formula, system, theory, remark, result
"In-Ga-Zn oxide (amorphous, 1:3:6 metal atomic ratio)", "O atom (bonded to 1 In and 2 Ga; 3.85 Å from the defect) at an O vacancy (charge +2; the missing O was bonded to 1 Ga and 3 Zn; nearest metals Zn at 2.2 Å, Ga at 2.3 Å, Zn at 2.5 Å, Zn at 2.6 Å and Ga at 3.1 Å)", DFT (r2SCAN), such values missed their lab check; a learned potential made the glass; includes a lasting rearrangement of the glass, ¹⁷O quadrupole coupling constant (C_Q) 4.86 MHz; EFG tensor asymmetry 0.33
amorphous In-Zn oxide (In:Zn = 1:2), "O atom (neighbours Zn at 1.99 Å (which has 4 O), Zn at 2.01 Å (4 O), Zn at 2.05 Å (4 O), In at 2.17 Å (5 O); 2.59 Å from the defect) at an O vacancy (charge +2; the missing O was bonded to 1 In and 3 Zn; nearest metals Zn at 1.9 Å, Zn at 2.3 Å, In at 2.3 Å, Zn at 2.6 Å and Zn at 2.9 Å)", DFT (r2SCAN), such values missed their lab check; a learned potential made the glass, ¹⁷O quadrupole coupling constant (C_Q) -2.32 MHz; EFG tensor asymmetry 0.83
"gallium zinc oxide (amorphous, 5 Ga per 1 Zn)", "O atom (bonded to 3 Ga; 3.82 Å from the defect) at interstitial H (charge -1; as a hydroxyl; nearest metals Zn at 2.5 Å, Ga at 2.5 Å, Zn at 2.6 Å, Ga at 2.8 Å and Ga at 3.0 Å)", DFT (r2SCAN), such values missed their lab check; a learned potential made the glass; metals trap two of the electrons, ¹⁷O quadrupole coupling constant (C_Q) 6.31 MHz; EFG tensor asymmetry 0.21
amorphous phase of InGaZnO4 (3 K/ps quench), "O atom (bonded to 1 Ga and 2 Zn; to 1 Ga and 3 Zn without the defect; 2.35 Å from the defect) at an O vacancy holding two H (charge 0; as two H on metals; the missing O was bonded to 2 In and 2 Zn; nearest metals In at 2.0 Å, Zn at 2.0 Å, Zn at 2.2 Å, In at 2.7 Å and Ga at 3.3 Å)", HSE06 on r2SCAN geometries, such values missed their lab check; a learned potential made the glass, ¹⁷O quadrupole coupling constant (C_Q) 5.41 MHz
"In-Ga-Zn oxide (amorphous, 2:1:1 metal atomic ratio)", "O atom (neighbours In at 2.00 Å (which has 4 O), In at 2.08 Å (6 O), In at 2.14 Å (4 O); 3.24 Å from the defect) at an O vacancy holding one H (charge -1; as H on metal; the missing O was bonded to 3 In and 1 Zn; nearest metals Zn at 1.7 Å, In at 1.9 Å, In at 2.0 Å, In at 2.4 Å and Ga at 3.7 Å)", DFT (r2SCAN), "such values missed their lab check; a learned potential made the glass; it may ionize in a larger cell; metals trap two of the electrons, and in HSE06 such forms are almost never as stable as charge +1; the sign means little, as η is near 1", ¹⁷O quadrupole coupling constant (C_Q) -5.48 MHz; EFG tensor asymmetry 0.92
amorphous In-Ga oxide (In:Ga = 1:1), "O atom (bonded to 3 In and 1 Ga; 2.78 Å from the defect) at an O vacancy holding two H (charge 0; as two H on metals; the missing O was bonded to 2 In and 1 Ga; nearest metals Ga at 1.7 Å, In at 2.2 Å, In at 2.2 Å, In at 3.6 Å and Ga at 3.7 Å)", HSE06 on r2SCAN geometries, such values missed their lab check; a learned potential made the glass, ¹⁷O quadrupole coupling constant (C_Q) -2.68 MHz
"In-Ga-Zn oxide (amorphous, 2:3:1 metal atomic ratio)", "O atom (bonded to 1 In, 1 Ga and 1 Zn; 3.19 Å from the defect) at an O vacancy with one H 3.0 Å away (charge -1; as H on metal; the missing O was bonded to 2 Ga and 1 Zn; the metals nearest to the vacant site are Zn at 1.8 Å, In at 2.0 Å, In at 2.5 Å, Ga at 3.3 Å and Ga at 3.5 Å)", LAK on r2SCAN geometries, "such values missed their lab check; a learned potential made the glass; metals trap two of the electrons, and in HSE06 such forms are almost never as stable as charge +1; includes a lasting rearrangement of the glass", ¹⁷O quadrupole coupling constant (C_Q) 5.09 MHz
"indium gallium oxide (amorphous, 1 In per 5 Ga)", "O atom (bonded to 1 In and 2 Ga; 3.66 Å from the defect) at interstitial H (charge +1; as a hydroxyl; nearest metals Ga at 2.3 Å, Ga at 2.5 Å, Ga at 2.6 Å, Ga at 3.0 Å and Ga at 3.2 Å)", HSE06 on r2SCAN geometries, such values missed their lab check; a learned potential made the glass, ¹⁷O quadrupole coupling constant (C_Q) 5.52 MHz
"In-Ga-Zn oxide (amorphous, 2:1:2 metal atomic ratio)", "O atom (bonded to 1 In, 1 Ga and 1 Zn at 1.83 to 2.11 Å), defect-free, quenched sample 6", r2SCAN with semicore states, such values missed their lab check; a learned potential made the glass, ¹⁷O quadrupole coupling constant (C_Q) 4.52 MHz
"In-Ga-Zn oxide (amorphous, 3:2:1 metal atomic ratio)", "O atom (bonded to 2 In and 1 Ga; 3.78 Å from the defect) at interstitial H (charge +1; as a hydroxyl; nearest metals In at 2.6 Å, In at 2.6 Å, Ga at 2.6 Å, Ga at 2.7 Å and In at 3.0 Å)", DFT (r2SCAN), "such values missed their lab check; a learned potential made the glass; the sign means little, as η is near 1", ¹⁷O quadrupole coupling constant (C_Q) -3.57 MHz; EFG tensor asymmetry 0.97
"indium zinc oxide (amorphous, 2 In per 1 Zn)", "O atom (bonded to 4 In; 3.13 Å from the defect) at an O vacancy holding two H (charge +2; as one H on metal and a hydroxyl; the missing O was bonded to 4 In; nearest metals In at 1.9 Å, In at 2.0 Å, In at 2.4 Å, In at 2.6 Å and In at 3.3 Å)", HSE06 on r2SCAN geometries, such values missed their lab check; a learned potential made the glass; includes a lasting rearrangement of the glass, ¹⁷O quadrupole coupling constant (C_Q) 2.46 MHz
"indium gallium oxide (amorphous, 3 In per 1 Ga)", "O atom (neighbours Ga at 1.79 Å (which has 4 O), In at 2.09 Å (6 O), In at 2.17 Å (5 O); 2.4 Å from the defect) at interstitial H (charge -1; as H on metal; nearest metals In at 1.7 Å, In at 2.1 Å, In at 2.9 Å, Ga at 3.0 Å and In at 3.6 Å)", HSE06 on r2SCAN geometries, such values missed their lab check; a learned potential made the glass; usually not the lowest form at this charge; includes a lasting rearrangement of the glass, ¹⁷O quadrupole coupling constant (C_Q) 5.50 MHz; EFG tensor asymmetry 0.56
amorphous In-Ga-Zn oxide (In:Ga:Zn = 5:1:6), "O atom (bonded to 2 In and 1 Zn at 1.92 to 2.07 Å), defect-free, quenched sample 5", r2SCAN with semicore states, such values missed their lab check; a learned potential made the glass, ¹⁷O quadrupole coupling constant (C_Q) 3.74 MHz
"indium gallium oxide (amorphous, 2 In per 1 Ga)", "O atom (bonded to 4 In; to 3 In without the defect; 3.16 Å from the defect) at interstitial H (charge -1; as a hydroxyl; nearest metals Ga at 2.4 Å, In at 2.5 Å, In at 2.6 Å, In at 2.6 Å and In at 2.9 Å)", LAK on r2SCAN geometries, "such values missed their lab check; a learned potential made the glass; it may ionize in a larger cell; metals trap two of the electrons, and in HSE06 such forms are almost never as stable as charge +1", ¹⁷O quadrupole coupling constant (C_Q) -2.40 MHz
"indium zinc oxide (amorphous, 5 In per 1 Zn)", "O atom (bonded to 4 In at 2.21 to 2.23 Å), defect-free, quenched sample 7", r2SCAN with semicore states, "such values missed their lab check; a learned potential made the glass; the sign means little, as η is near 1", ¹⁷O quadrupole coupling constant (C_Q) -1.31 MHz
"gallium zinc oxide (amorphous, 1 Ga per 2 Zn)", "O atom (bonded to 1 Ga and 2 Zn; 3.31 Å from the defect) at an O vacancy holding one H (charge +1; as H on metal; the missing O was bonded to 1 Ga and 2 Zn; nearest metals Ga at 1.8 Å, Zn at 1.9 Å, Zn at 2.6 Å, Zn at 3.4 Å and Ga at 3.4 Å)", DFT (r2SCAN), such values missed their lab check; a learned potential made the glass, ¹⁷O quadrupole coupling constant (C_Q) 4.90 MHz; EFG tensor asymmetry 0.25